RPBE predicts that Co5 cluster adsorbed on clean ZrN(100) (unreacted with the surface) (remark: the same calculation in r2SCAN+rVV10 missed its lab check; the flat form isn't level) has an energy of the heaped or upright form less the flat-lying form of -0.77 eV.
rev-vdW-DF2 gives a 3-atom Mo cluster on α-cristobalite SiO2(101) with 4.9 F per nm² (unreacted with the surface) (remark: the same calculation in r2SCAN+rVV10 missed its lab check; rests on an intact structure that is metastable against reacting with the surface; the program warned about an electronic state; the flat form isn't level) an energy of the heaped or upright form less the flat-lying form of 0.79 eV.